Simulation summary

r²SCAN predicts that thenardite-type Cd2SiO4 (at 600 K) has a lattice thermal conductivity (a) of 1.9 W/(m K), a lattice thermal conductivity (b) of 1.9 W/(m K) and a lattice thermal conductivity (c) of 2.5 W/(m K).
r²SCAN predicts that BaCa2Ti2H14 in I4/mmm (at 600 K) has a lattice thermal conductivity (a) of 3.5 W/(m K), a lattice thermal conductivity (b) of 3.5 W/(m K) and a lattice thermal conductivity (c) of 3.9 W/(m K).